Calculated properties

According to GGA-PBEsol, CdMnS2 (space group Cm) (+1% biaxial strain in the (100) plane, other dimensions held) has a largest local magnetic moment (spin contribution) of 4.118 μ_B, a strain energy E$_{s}$ of 1.751 meV per atom and a mean in-plane stress σ$_{∥}$ (positive = tensile) of 1.343 GPa.

At the GGA-PBEsol level, tetragonal TaMnRu$_{6}$ (space group P4/mmm) shows a DOS near E$_{F}$ (about ±0.2 eV) of 1.059 states/eV per atom, a spin polarization around the Fermi energy of 8.84 % and a largest local magnetic moment (spin contribution) of 1.697 μ_B.

According to OFR2, orthorhombic WTi$_{3}$O$_{8}$ (space group Immm) has a spin polarization around the Fermi energy of 37.79 % and a largest local magnetic moment (spin contribution) of 0.776 μ_B.

At the MACE-MPA-0 (machine-learned potential) level, Nb3WCo8Al4 (space group Pm-3m) (remark: without LO-TO splitting) shows a top zone-centre optical mode of 337 1/cm.

According to r2SCAN+rVV10, tetragonal BaRh$_{2}$P$_{2}$ (space group I4/mmm) has a DOS near E$_{F}$ (about ±0.2 eV) of 0.663 states/eV per atom.

At the PET-OMAD-S+D3(BJ) (machine-learned potential) level, rhombohedral GeBiSe$_{3}$ (space group R-3) shows a single-crystal elastic constant C44 of 22.19 GPa and a ν$_{VRH}$ of 0.286.

At the GGA-PBEsol level, hexagonal Zr$_{5}$Ge (space group P-62m) shows a DOS near E$_{F}$ (about ±0.2 eV) of 1.002 states/eV per atom, a Hill-averaged shear modulus G$_{H}$ of 39.89 GPa, a Young's modulus (Voigt–Reuss–Hill average) of 106.5 GPa, a single-crystal elastic constant C11 of 146.2 GPa, a single-crystal elastic constant C12 of 76.82 GPa and a single-crystal elastic constant C13 of 88.36 GPa.

At the HSE level, FeCo2Ir2ZnGa2 (space group P4mm) shows a net magnetization of 0.7 μB/atom.

At the rMGGAC level, rhombohedral MgHg$_{3}$STe$_{3}$ (space group R3m) shows a CBM effective mass of 0.09 mₑ.

According to HSE06+D3, 4H-GaSe (+2.4% strain applied along the [1-100] axis) has an average lateral strain of -0.557 %.

According to r2SCAN+D3(BJ), tetragonal NbF$_{5}$ (space group P4/n) (at 1.5 GPa) has a CBM effective mass of 2.73 mₑ.

According to r²SCAN, cubic MnTaMoIr (space group F-43m) (remark: doubtful) has an E$_{f}$ of -0.3 eV atom⁻¹.

According to GGA-PBEsol, orthorhombic Y$_{2}$ScNbO$_{7}$ (space group Cmcm) has a mean atomic volume of 12 Å³/atom.

According to r2SCAN+SOC, tetragonal MnGa$_{2}$ (space group P4/mmm) has a DOS near E$_{F}$ (about ±0.2 eV) of 0.395 states/eV per atom, a largest local magnetic moment (spin contribution) of 2.477 μ_B and a maximum on-site orbital magnetic moment (absolute value) of 0.002 μ_B.

According to GAM, Ni5Cu3 (space group Cmmm) has a mean atomic volume of 12 Å³/atom.

According to PBEsol+D3(BJ), orthorhombic Mg$_{3}$HgTeSe$_{3}$ (space group Ima2) (remark: doubtful: it includes the strain energy of another functional's geometry) has an E$_{f}$ of -0.8 eV atom⁻¹.